Simulation summary

r2SCAN meta-GGA run on WAlO₄ (No. 12) finished: shortest W nearest-neighbor distance = 1.912 Å